Simulation summary

| compound | symmetry | method | remark | K_0 [GPa] |
|---|---|---|---|---|
| Cu3Li | Pm-3m | DFT (PBEsol) | - | 108 |
| RaNiCl₆ | R3̄m | DFT (PBEsol) | - | 27 |
| NiLu₂S₄ | Fd3̄m | PET-OMat-S (machine-learned potential) | not the ground state | 63 |
| ScAgNiGa | P-3m1 | PET-OMat-S (machine-learned potential) | - | 101 |
| FeNi₃ | I4/mmm | DFT (PBEsol) | - | 224 |
| Pt2Ti3Si4 | P3m1 | PET-OMat-S (machine-learned potential) | - | 121 |
| RuCo₄Cu₃ | Pmmm | MACE-MPA-0 (machine-learned potential) | - | 179 |
| Mn4P2O9 | Pnma | DFT (PBEsol) | - | 85 |